According to HLE17, Pb substituting for Fe (site 2 of 2) in RbKFe2Se4 (C2) (1 in 8) has a calculated maximum bandgap in the neighbourhood of the Fermi energy of 0.667 eV and a calculated E_LUMO − E_HOMO of 0.667 eV.
At the SevenNet-l3i5 (machine-learned potential) level, YHf2Zr3N6 (C2/m, monoclinic) shows a bulk modulus K of 242 GPa.